Crystal & Space group & System & Theory & Remark & Result \\
\hline
Rb2LaNb2O7Cl & P4/mmm & N substituting for O (6-fold site), 14.3% N & r2SCAN-L & - & net spin magnetization integrated over the cell 1 μB \\
CsAgO & I4/mmm & neutral Cs vacancy, 36-atom cell & r²SCAN & - & net spin magnetization integrated over the cell 1 μB; largest on-site spin moment 0.115 μB \\
trigonal vanadium(II) bromide (VBr$_{2}$) & P$\bar{3}$m1 & neutral interstitial helium (He$_{\mathrm{i}}$), 27-site supercell & r2SCAN+rVV10 & not the ground state & net spin magnetization integrated over the cell 27 μB; largest on-site spin moment 2.719 μB \\
B4 zinc oxide & - & niobium incorporated on the zinc sublattice (Nb$_{\mathrm{Zn}}$), 1 in every 18 substituted & optPBE-vdW & doubtful: the moment doesn't fit the electron count, so bands are partly filled on this k-mesh & net spin magnetization integrated over the cell 1.445 μB; largest on-site spin moment 0.983 μB \\